DFT results

PbSnCl2F4 [Cm] by r²SCAN+rVV10 => V/N 19 Å3/atom
Na2MgB4 [R-3m] by DFT (r2SCAN) => V/N 13 Å3/atom
NaY11Zr3TcO24 [P1] by DFT (r2SCAN) => V/N 15 Å3/atom
Ca3MoO6 [R3] by DFT (r2SCAN) => V/N 13 Å3/atom